Within r2SCAN with half a core hole, the mean spectrum of 32 random O atoms in amorphous InGaZnO4 of low density (4.75 g/cm³) (defect-free, 1 eV broadening, energy scale calibrated to ZnO's measured peak) (remark: not checked against measurements; a learned potential made the glass) is found to have an O K-edge XANES peak cross-section (only peak) of 0.95 Mb.